Calculated properties

Fr3K2AgSbP (R3m) was studied in HSE (remark: doubtful: it includes the strain energy of another functional's geometry), where its mixing enthalpy with respect to R-3m Fr3K2AgSb2 and R-3m Fr3K2AgP2 equals 1.444 meV per atom.